[DD-PBE0 on HSE06 geometries] theta-Al₂O₃, Hᵢ–Va_O complex, charge 0, spin 1/2, on the O site with 3 Al at a mean 1.79 Å, about Cs symmetry, nucleus: O with 3 Al at 1.76 to 1.87 Å, 3.07 Å from the atom with the most spin (remark: this charge is never the stable one): Fermi contact hyperfine coupling a_iso of ¹⁷O = -14.6 MHz, anisotropic part b of the ¹⁷O hyperfine interaction (A∥ = a_iso + 2b) = -2.27 MHz, ¹⁷O quadrupole coupling constant = 3.13 MHz, spin-up minus spin-down electron count in the atom's Voronoi cell = 0.025 electrons
[DD-PBE0 on HSE06 geometries] m-ZrO₂, Ta_Zr–N_O complex, charge -1, spin 1/2, on the O site with 4 Zr at a mean 2.21 Å, about C1 symmetry, nucleus: O with 2 Zr at 2.07 to 2.14 Å and 1 Ta at 2.10 Å, 2.1 Å from the atom with the most spin: Fermi contact hyperfine coupling a_iso of ¹⁷O = 2.67 MHz, anisotropic part b of the ¹⁷O hyperfine interaction (A∥ = a_iso + 2b) = -1.44 MHz, ¹⁷O quadrupole coupling constant = -1.40 MHz, spin-up minus spin-down electron count in the atom's Voronoi cell = 0.017 electrons
[HSE06] magnesium oxide (MgO), Co_Mg, charge -1, spin 1, about Oh symmetry, nucleus: O with 5 Mg at 2.01 to 2.08 Å and 1 Co at 2.21 Å, 2.21 Å from the atom with the most spin, mean of 6 alike: Fermi contact hyperfine coupling a_iso of ¹⁷O = -15.1 MHz, anisotropic part b of the ¹⁷O hyperfine interaction (A∥ = a_iso + 2b) = -2.55 MHz, ¹⁷O quadrupole coupling constant = -0.51 MHz, nuclear quadrupole coupling asymmetry η = 0.00, spin-up minus spin-down electron count in the atom's Voronoi cell = 0.017 electrons, s-orbital spin population in the atom's PAW sphere = 0.003 electrons
[DD-PBE0 on HSE06 geometries] alpha-quartz GeO₂ [P3₁21], Ti_Ge, charge +1, spin 1/2, about C1 symmetry, nucleus: O with 1 Ge at 1.76 Å and 1 Ti at 1.77 Å, 2.89 Å from the atom with the most spin (remark: a lower, rearranged state exists): Fermi contact hyperfine coupling a_iso of ¹⁷O = -8.23 MHz, anisotropic part b of the ¹⁷O hyperfine interaction (A∥ = a_iso + 2b) = -8.54 MHz, ¹⁷O quadrupole coupling constant = -4.06 MHz, spin-up minus spin-down electron count in the atom's Voronoi cell = 0.050 electrons
[DD-PBE0 on HSE06 geometries] m-HfO₂, Fᵢ–Nb_Hf complex, charge -1, spin 1/2, about C1 symmetry, nucleus: O with 1 Nb at 2.02 Å and 2 Hf at 2.08 to 2.13 Å, 2.02 Å from the atom with the most spin: Fermi contact hyperfine coupling a_iso of ¹⁷O = 3.25 MHz, anisotropic part b of the ¹⁷O hyperfine interaction (A∥ = a_iso + 2b) = -3.47 MHz, ¹⁷O quadrupole coupling constant = -2.13 MHz, spin-up minus spin-down electron count in the atom's Voronoi cell = 0.022 electrons
[DD-PBE0 on HSE06 geometries] hexagonal La₂O₃ [P3̄m1], Ge_La–Al_La complex, charge 0, spin 1/2, about C1 symmetry, nucleus: O with 5 La at 2.46 to 2.87 Å, 2.96 Å from the atom with the most spin (remark: this charge is never the stable one): Fermi contact hyperfine coupling a_iso of ¹⁷O = -18.3 MHz, anisotropic part b of the ¹⁷O hyperfine interaction (A∥ = a_iso + 2b) = -7.58 MHz, ¹⁷O quadrupole coupling constant = 0.89 MHz, spin-up minus spin-down electron count in the atom's Voronoi cell = 0.053 electrons
[PBEsol on HSE06 geometries] alpha-quartz SiO₂, Naᵢ–Hf_Si complex, charge 0, spin 1/2, about C1 symmetry, nucleus: O with 2 Si at 1.61 Å, 3.35 Å from the atom with the most spin (remark: this charge is never the stable one): Fermi contact hyperfine coupling a_iso of ¹⁷O = -39.2 MHz, anisotropic part b of the ¹⁷O hyperfine interaction (A∥ = a_iso + 2b) = -1.02 MHz, ¹⁷O quadrupole coupling constant = -5.22 MHz, spin-up minus spin-down electron count in the atom's Voronoi cell = 0.045 electrons
[r2SCAN on HSE06 geometries] wurtzite ZnO [P63mc], Rh on Zn's site, charge +1, spin 1, about C3v symmetry, nucleus: O with 3 Zn at 1.98 Å and 1 Rh at 2.08 Å, 2.08 Å from the atom with the most spin (remark: in a test radical the isotropic part was over 25% off the all-electron value): Fermi contact hyperfine coupling a_iso of ¹⁷O = 1.52 MHz, anisotropic part b of the ¹⁷O hyperfine interaction (A∥ = a_iso + 2b) = 1.36 MHz